formula & system & method & remark & result \\
\hline
β-Si$_3$N$_4$(0001) surface with 6.0 NH$_2$/nm² and 6.0 NH/nm² & reaction N-H* + N-AlMe(OiPr)* → (N)2Al(OiPr)* + CH4 (later ligand exchange; following N-H* + AlMe2(OiPr) → N-AlMe(OiPr)* + CH4; the grafted Al is bonded to one N and two NH2 of the surface), computational cell spanning 1.50 nm^2 & r2SCAN+rVV10 & - & highest occupied level of the slab relative to the vacuum level before the reaction -4.58 eV; lowest unoccupied orbital energy of the unreacted slab on the vacuum scale -0.76 eV \\
Ge(100)-(2×1), with one F on each dimer atom & etch step (*Ge)2(*GeF)GeF + MeOH(g) → (*Ge)2(*GeF)Ge(OCH3) + HF(g) (MeOH replacing F), 1.28 nm² cell & r2SCAN+rVV10 & its k-points omit Γ, so the gap may be too wide & highest occupied level of the slab relative to the vacuum level before reaction -7.30 eV; slab conduction band minimum (CBM) including surface states, relative to vacuum, before reaction -5.94 eV; vacuum-aligned highest occupied level of the product slab, free of gaseous products -6.78 eV \\
amorphous Si2N2O with 1.7 NH2, 3.4 OH and 3.4 NH per nm² & reaction NH2* + H2O → OH* + NH3 (surface group's replacement), 1.18 nm² cell & r2SCAN+rVV10 & one patch of a glass that a learned potential made & highest occupied level of the slab relative to the vacuum level before the reaction -5.59 eV; lowest unoccupied orbital energy of the unreacted slab on the vacuum scale -1.15 eV; Δμ$_z$ per cell at the TS relative to the surface before reaction (z along the outward normal) 0.15 e Å; Hirshfeld (stockholder) charge of the reacting Si atom in the transition structure 0.52 e \\
α-cristobalite SiO$_2$(101) surface with 4.9 single silanol groups/nm² & reaction Mg-O-H* + GaMe3 → Mg-O-GaMe2* + CH4 (next cycle's ligand exchange; following O-H* + MgCp2 → O-Mg(C5H5)* + CpH and then O-Mg(C5H5)* + H2O → O-Mg(OH)* + CpH; the grafted Mg is bonded to two O and one OH of the surface), computational cell spanning 1.63 nm^2 & r2SCAN+rVV10 & the starting surface has a lower form & vacuum-aligned highest occupied eigenvalue of the slab in the final state without any gas-phase product -6.34 eV; E$_{LUMO}$ − E$_{vac}$ of the slab after reaction, with any gaseous byproduct removed -1.58 eV; difference in surface-normal dipole per cell, reacted surface without any gaseous product minus the step's starting surface (positive towards the vacuum) 0.03 e Å \\
(10$\bar{1}$0) face of AlN with one F adsorbed on each topmost Al site and one H on each topmost N site & etch step *Al + *NH2 + HF(g) → *Al-F + NH3(g) (HF turning NH2 into NH3; once the site has reacted with 1 HF), lateral cell size: 0.93 nm² & r2SCAN+rVV10 & - & highest occupied level of the slab relative to the vacuum level before reaction -8.25 eV; slab conduction band minimum (CBM) including surface states, relative to vacuum, before reaction -3.05 eV; vacuum-aligned highest occupied level of the product slab, free of gaseous products -9.04 eV; vacuum-referenced energy of the slab's lowest unoccupied state after reaction and desorption of any volatile product -3.78 eV \\
bare anatase TiO2(101) & reaction Si2Cl6 → SiCl3* + SiCl3* (dissociative adsorption; SiCl3 = trichlorosilyl), 1.16 nm² cell & r2SCAN+rVV10 & - & highest occupied level of the slab relative to the vacuum level before the reaction -7.85 eV; lowest unoccupied orbital energy of the unreacted slab on the vacuum scale -4.97 eV; Δμ$_z$ per cell at the TS relative to the surface before reaction (z along the outward normal) -0.53 e Å; Hirshfeld (stockholder) charge of the reacting Ti atom in the transition structure 0.89 e \\
MoS$_2$ monolayer missing one top S in every 16 & etch step SF4(g) → F (on 3 Mo) + SF3 (near the surface, with no covalent bond to it) (SF4 breaking its S-F bond), lateral cell size: 1.40 nm² & r2SCAN+rVV10 & its k-points omit Γ, so the gap may be too wide & highest occupied level of the slab relative to the vacuum level before reaction -6.07 eV; slab conduction band minimum (CBM) including surface states, relative to vacuum, before reaction -4.85 eV \\
hydroxylated α-Al2O3(0001), with 15.3 bridging OH per nm² & reaction O-H* + Ta(NtBu)(NMe2)3 → O-Ta(NtBu)(NMe2)2* + HNMe2 (first ligand exchange), 1.37 nm² cell & r2SCAN+rVV10 & other bonds change too & vacuum-aligned highest occupied eigenvalue of the slab in the final state without any gas-phase product -5.05 eV; E$_{LUMO}$ − E$_{vac}$ of the slab after reaction, with any gaseous byproduct removed -0.96 eV; difference in surface-normal dipole per cell, reacted surface without any gaseous product minus the step's starting surface (positive towards the vacuum) 0.01 e Å \\
(10$\bar{1}$0) face of GaN with one F adsorbed on each topmost Ga site and one H on each topmost N site & etch step *Ga + *NH + HF(g) + NH3(g) → *Ga-F + *NH-H + NH3(g) (HF splitting its H-F bond over Ga and NH, with NH3 as the proton's relay), lateral cell size: 0.99 nm² & r2SCAN+rVV10 & - & highest occupied level of the slab relative to the vacuum level before reaction -8.09 eV; slab conduction band minimum (CBM) including surface states, relative to vacuum, before reaction -5.19 eV \\
Cl-saturated Si(001)-(2×1) surface & reaction P(SiH3)3(g) + Cl* → P(SiH3)2* + SiH3Cl(g) (exchange with a surface group; the two bonds swap partners) at a surface Si atom, computational cell spanning 2.36 nm^2 & r2SCAN+rVV10 & its k-points omit Γ, so the gap may be too wide & highest occupied level of the slab relative to the vacuum level before the reaction -6.36 eV; lowest unoccupied orbital energy of the unreacted slab on the vacuum scale -4.53 eV; vacuum-aligned highest occupied eigenvalue of the slab in the final state without any gas-phase product -6.19 eV; E$_{LUMO}$ − E$_{vac}$ of the slab after reaction, with any gaseous byproduct removed -4.37 eV \\